Computed values

| formula | system | functional | remark | Bader charge on the adsorbate (net, positive for electron loss) [e] | ΔWF on adsorption [eV] |
|---|---|---|---|---|---|
| RuCp2 on bare Ir(111) | non-dissociative adsorption, θ = 0.98 nm⁻² | r2SCAN+rVV10 | partly dissociated, with a bond stretched by over 18%; at best metastable, as a reacted form is lower in r2SCAN+rVV10 | -0.05 | -1.77 |